DFT results

| formula | case | method | remark | excess energy over bulk rutile (space group P42/mnm) and isolated H2O at 0 K [meV per cation] | bulk energy difference ΔE (parent crystal minus P42/mnm rutile) [meV per cation] |
|---|---|---|---|---|---|
| a free-standing (210) film of 4 cation layers cut from brookite (Pbca) TiO2 | indexed on a 9.2 × 5.4 × 5.1 Å cell, with 7 H2O taken up on each face per 73 Å² cell | one-shot HSE06 on r²SCAN+rVV10 orbitals and geometries | not checked against measurements; these methods wrongly put other TiO2 phases below rutile | -173.1 | -42.7 |